crystal; space group; system; method; result
ordered Mg₀.₂Zn₀.₈S; R3m, #160; +3% biaxial strain parallel to (0001), zero out-of-plane strain; PBE0; calculated E_g 3.70 eV
HfTaC2; C2/m; C2/m order; r2SCAN; V/N 11.7 Å3/atom